Calculations on a neutral Ni antisite on the Cu site (next to 8 Al, 5 Cu and 1 Ni) in tetragonal Pt-Ni-Cu-Al compound PtNi₂Cu₃Al₆ (space group P4mm) (48-atom cell, μi = μi(pure element)) with HSE06 (remark: doubtful: it includes the strain energy of another functional's geometry) yield a formation energy of -1.3 eV.
Calculations on the (100) facet of orthorhombic BiF₃ (bismuth trifluoride) (space group Pnma) (thickness t = 16.3 Å) with AM05 yield an EA of 2.8 eV.